Computed values

According to PET-OMat-S (machine-learned potential), a Pb atom occupying a P lattice site (site 4 of 5) in orthorhombic Nb₈AsP₇ (space group Amm2) (1 in 14) has a substitution energy E_sub of 4.17 eV.
According to r²SCAN+rVV10, Ni substituting for Ir in Hf2MnIr (space group P4/mmm) (1 in 8) has a substitution energy E_sub of 1.26 eV.
At the rMS-RPBEl level, a Sb atom occupying a Ge lattice site in monoclinic W₂GeSi₃ (space group P2₁/m) (1 in 4) (remark: doubtful: it includes the strain energy of another functional's geometry) shows a substitution energy E_sub of 1.78 eV.
At the DFT-r2SCAN level, a Ga atom occupying a Pt lattice site in cubic intermetallic PtCu₃ (space group Pm-3m) (1 in 8) shows a substitution energy E_sub of -0.11 eV.